Calculated properties

Compound, System, Theory, Remark, Preferred charge state for a Fermi level at the valence band top of amorphous InGa₃Zn₂O₈ [e], Charge state of lowest formation energy at the conduction band minimum of amorphous InGa₃Zn₂O₈ [e]
N on O's site near the interface of amorphous HfO2 on amorphous InGa3Zn2O8, "0.6 Å into the amorphous InGa3Zn2O8 from interface 1, at a site bonded to 1 Ga + 1 Hf + 1 Zn", HISS, one site in one model; shallow levels aren't counted; includes a wider rearrangement of the stack; a more oxidized form may be more stable, 5, -1
regular O atom (as a self-trapping site) near the interface of amorphous Al2O3 on amorphous InGa3Zn2O8, "3.8 Å from interface 2 in a-Al₂O₃, coordinated by 2 Al", DFT-HSE06, one site in one model; shallow levels aren't counted, 1, 0.00